Computed values

optB88-vdW//rev-vdW-DF2 run on the reaction SiCl* + H* → HCl* + Si* on Mo(110) (remark: not checked against measurements) finished: ΔE_rxn (species adsorbed separately) = 1.62 eV
RPBE//rev-vdW-DF2 run on acac ligand loss from adsorbed Ru(acac)(CO) to give Ru(CO)* and acac* on Ru(10-15), acac: acetylacetonate (remark: this method puts whole depositions too far uphill) finished: ΔE_rxn (species adsorbed separately) = -0.32 eV
optB88-vdW//rev-vdW-DF2 run on loss of one H atom from adsorbed CHC(CF3)O to the Rh(111) surface, leaving CC(CF3)O* and H* (remark: not checked against measurements) finished: ΔE_rxn (species adsorbed separately) = 0.02 eV
r2SCAN+rVV10 run on amorphous SiO2 with 4.1 OH per nm², reaction [C2H3O2]* + Mo(PhEt)2 → [C2H3O2]Mo(PhEt)* + PhEt (Mo(PhEt)2 = bis(ethylbenzene)molybdenum) at a full inhibitor layer of acetic acid (bound by AcOH + OH* → C2H3O2* + H2O; 3.4 per nm²), 1.45 nm² cell (remark: not checked against measurements; one patch of a glass that a learned potential made; the slab has a lower form) finished: ΔE, separated reactants → adsorbed products = 0.50 eV
r2SCAN+rVV10 run on non-crystalline SrTiO3, reaction Sr-O + H2O → Sr-OH + H-O of one molecule with one Sr-O bond, at one 2.63 Å bond picked for a low transition state, with the attacked Sr bonded to 7 O, and the leaving O to 1 Ti and 3 Sr at angles of 90°, 118° and 145° to the bond (remark: this method missed its lab check on reaction energies; a learned potential made the glass; other bonds change too; the search is unsure in glasses with a metal; the attacked bond doesn't fully break) finished: reaction energy relative to the gas-phase molecule and the pristine glass (negative = exothermic) = -1.16 eV
RPBE//rev-vdW-DF2 run on *Ir(CH2CHCH2)2 + *O → *Ir(CH2CHCH2) + *CH2CH(CH2)O on Ir(111) (remark: this method puts whole depositions too far uphill) finished: ΔE_rxn (species adsorbed separately) = -0.11 eV